Computed values

- gaseous GeH3F, name: fluorogermane: binary-encounter-Bethe (BEB) theory on Hartree-Fock orbitals with an ωB97M-V threshold (remark: not checked against measurements) ⟨σ_ion v⟩ for Maxwellian electrons at kT_e = 2 eV 6.2e-17 m³/s, ⟨σ_ion v⟩ for Maxwellian electrons at kT_e = 3 eV 6.8e-16 m³/s, ⟨σ_ion v⟩ for Maxwellian electrons at kT_e = 5 eV 5.5e-15 m³/s, ⟨σ_ion v⟩ for Maxwellian electrons at kT_e = 10 eV 3.2e-14 m³/s
- gaseous NbF3, name: niobium trifluoride: binary-encounter-Bethe (BEB) theory on Hartree-Fock orbitals with an ωB97M-V threshold (remark: not checked against measurements; Hartree-Fock's electronic state may differ from DFT's; a ground state's spin is unsure) ⟨σ_ion v⟩ for Maxwellian electrons at kT_e = 2 eV 1.4e-16 m³/s, ⟨σ_ion v⟩ for Maxwellian electrons at kT_e = 3 eV 9.7e-16 m³/s, ⟨σ_ion v⟩ for Maxwellian electrons at kT_e = 5 eV 6e-15 m³/s, ⟨σ_ion v⟩ for Maxwellian electrons at kT_e = 10 eV 3.4e-14 m³/s
- gaseous GeMe4, name: tetramethylgermane: binary-encounter-Bethe (BEB) theory on Hartree-Fock orbitals with an ωB97M-V threshold (remark: not checked against measurements) ⟨σ_ion v⟩ for Maxwellian electrons at kT_e = 2 eV 4.1e-16 m³/s, ⟨σ_ion v⟩ for Maxwellian electrons at kT_e = 3 eV 3.3e-15 m³/s, ⟨σ_ion v⟩ for Maxwellian electrons at kT_e = 5 eV 2.2e-14 m³/s, ⟨σ_ion v⟩ for Maxwellian electrons at kT_e = 10 eV 1.1e-13 m³/s
- gaseous SnF4(PMe3), name: tetrafluoro(trimethylphosphine)tin: binary-encounter-Bethe (BEB) theory on Hartree-Fock orbitals with an ωB97M-V threshold (remark: not checked against measurements) ⟨σ_ion v⟩ for Maxwellian electrons at kT_e = 2 eV 1.1e-16 m³/s, ⟨σ_ion v⟩ for Maxwellian electrons at kT_e = 3 eV 1.3e-15 m³/s, ⟨σ_ion v⟩ for Maxwellian electrons at kT_e = 5 eV 1.2e-14 m³/s, ⟨σ_ion v⟩ for Maxwellian electrons at kT_e = 10 eV 8.2e-14 m³/s
- gaseous SiH(SH), name: hydrido(sulfanyl)silicon: binary-encounter-Bethe (BEB) theory on Hartree-Fock orbitals with an ωB97M-V threshold (remark: not checked against measurements) ⟨σ_ion v⟩ for Maxwellian electrons at kT_e = 2 eV 4.2e-16 m³/s, ⟨σ_ion v⟩ for Maxwellian electrons at kT_e = 3 eV 2.9e-15 m³/s, ⟨σ_ion v⟩ for Maxwellian electrons at kT_e = 5 eV 1.6e-14 m³/s, ⟨σ_ion v⟩ for Maxwellian electrons at kT_e = 10 eV 7.1e-14 m³/s
- gaseous CHBrI2, name: bromodiiodomethane: binary-encounter-Bethe (BEB) theory on Hartree-Fock orbitals with an ωB97M-V threshold (remark: not checked against measurements) ⟨σ_ion v⟩ for Maxwellian electrons at kT_e = 2 eV 7.2e-16 m³/s, ⟨σ_ion v⟩ for Maxwellian electrons at kT_e = 3 eV 5.4e-15 m³/s, ⟨σ_ion v⟩ for Maxwellian electrons at kT_e = 5 eV 3.1e-14 m³/s, ⟨σ_ion v⟩ for Maxwellian electrons at kT_e = 10 eV 1.4e-13 m³/s
- gaseous MnO3, name: manganese trioxide: binary-encounter-Bethe (BEB) theory on Hartree-Fock orbitals with an ωB97M-V threshold (remark: not checked against measurements; its ionization threshold is unsure; Hartree-Fock's electronic state may differ from DFT's) ⟨σ_ion v⟩ for Maxwellian electrons at kT_e = 2 eV 2.6e-17 m³/s, ⟨σ_ion v⟩ for Maxwellian electrons at kT_e = 3 eV 3.6e-16 m³/s, ⟨σ_ion v⟩ for Maxwellian electrons at kT_e = 5 eV 3.6e-15 m³/s, ⟨σ_ion v⟩ for Maxwellian electrons at kT_e = 10 eV 2.6e-14 m³/s
- gaseous HfCl3(NiPr2), name: trichloro(diisopropylamido)hafnium: binary-encounter-Bethe (BEB) theory on Hartree-Fock orbitals with an ωB97M-V threshold (remark: not checked against measurements; Hartree-Fock's electronic state may differ from DFT's) ⟨σ_ion v⟩ for Maxwellian electrons at kT_e = 2 eV 4.7e-16 m³/s, ⟨σ_ion v⟩ for Maxwellian electrons at kT_e = 3 eV 4.4e-15 m³/s, ⟨σ_ion v⟩ for Maxwellian electrons at kT_e = 5 eV 3.3e-14 m³/s, ⟨σ_ion v⟩ for Maxwellian electrons at kT_e = 10 eV 1.9e-13 m³/s